DFT results

Compound	Theory	Remark	Result
I-4 Ni3P(110) on I-42m Cu2ZnSiTe4(001)	r2SCAN+rVV10 with HSE06 band edges	this method failed a lab check: a barrier's change between two metals on one substrate	barrier height Φ_Bn 0.34 eV; barrier height Φ_Bp 0.54 eV
Ti4P3–ZnSe(110) interface	r2SCAN with HSE06 band edges	this method failed its lab check	barrier height Φ_Bn 0.54 eV; barrier height Φ_Bp 1.76 eV
CuSe2(010) deposited on LaCuOSe(100)	r2SCAN+rVV10 with HSE06 band edges	this method failed a lab check: a barrier's change between two metals on one substrate	barrier height Φ_Bn 2.17 eV; barrier height Φ_Bp 0.45 eV
Au(111) deposited on orthorhombic perovskite-type CaSnO3(001)	r2SCAN+rVV10 with HSE06 band edges	-	barrier height Φ_Bn 1.35 eV
Pd(001) on SnO2(100) (rutile structure)	r2SCAN+rVV10 with HSE06 band edges	-	barrier height Φ_Bn 0.09 eV
Ge channel with an a-Si0.6Zr0.4O2 dielectric	r2SCAN with hybrid band edges	a learned potential made the glass; this method failed its lab check	conduction band discontinuity (insulator relative to the semiconductor) 3.437 eV; valence band discontinuity (barrier for holes) 3.695 eV
Cmcm ZrSi2(021) on R-3m CaCN2(01-12)	r2SCAN+rVV10 with HSE06 band edges	this method failed a lab check: a barrier's change between two metals on one substrate	barrier height Φ_Bn 2.62 eV; barrier height Φ_Bp 2.23 eV
Li on AlGaAs2(001)	r2SCAN with HSE06 band edges	this method failed a lab check: a barrier's change between two contacts on one III–V crystal; this method failed a lab check: a barrier's change between two nitrides or other such compounds on Si or Ge	barrier height Φ_Bn 0.10 eV; barrier height Φ_Bp 1.64 eV